Calculated properties

B₂Al₃P₄As (R3m), neutral P vacancy (V_P) (site 3 of 4), 40-atom supercell | DFT-r2SCAN | total spin magnetic moment of the cell 1 μ_B | maximum local spin moment 0.305 μ_B
Hf₂Sn₆PS₁₅ (C2/m), middle pair | DFT-r2SCAN | total spin magnetic moment of the cell 2 μ_B | maximum local spin moment 0.384 μ_B | E_int of the pair (< 0 for attraction) -0.062 eV
NaAgN₂O₄ (Cm), C substituting for N (C_N) (site 2 of 2), C doping level: 12.5% | DFT-PBEsol | total spin magnetic moment of the cell 1 μ_B | maximum local spin moment 0.510 μ_B
lithium arsenide (Li₃As) (Fm3̄m), neutral Li vacancy (V_Li) (next to 8 Li), 64-atom supercell | PW91 (remark: doubtful) | total spin magnetic moment of the cell 0.001 μ_B | maximum local spin moment 0.000 μ_B